Computed values

Within r²SCAN+rVV10, Cs2PaUSe4 (#10) is found to have a ΔEf of -1.59 eV per atom.
Rb2In2SnO6 (C2/m) was studied in DFT (r2SCAN), where its magnitude of the In quadrupole coupling constant equals 149 MHz, its max. NQR freq. (In) equals 24.8 MHz, its electric field gradient Vzz at Sn equals 6.77 ×10²¹ V/m² and its Sn quadrupolar asymmetry parameter ηQ equals 0.08.